[B2GP-PLYP-D3(BJ)//ωB97X-D3(BJ)] gas-phase ion-pair formation e⁻ + Si(NEtMe)(OMe)3 → Si(NEtMe)(OMe)2⁺ + OCH3⁻ + e⁻ (remark: not checked against measurements): E_th (thermochemical, 0 K) = 9.22 eV
[ωB97M-V//ωB97X-D3(BJ)] the gas-phase dissociative ionization e⁻ + WOCl2 → WCl2 + O⁺ + 2 e⁻ (remark: not checked against measurements; a ground state's spin is unsure): E_th (thermochemical, 0 K) = 21.36 eV
[B2GP-PLYP-D3(BJ)//ωB97X-D3(BJ)] the gas-phase dissociative electron attachment e⁻ + MoOCl(NH2) → MoCl(NH2)⁻ + O (remark: not checked against measurements; a ground state's spin is unsure): E_th (thermochemical, 0 K) = 5.60 eV
[CCSD(T)//ωB97X-D3(BJ)] free-electron attachment to vapor-phase CH3CHFCH3 releasing one hydrogen atom and leaving CH3CHFCH2⁻ as a loosely bound adduct of its fragments, parent molecule: 2-fluoropropane (remark: not checked against measurements): E_th (thermochemical, 0 K) = 2.54 eV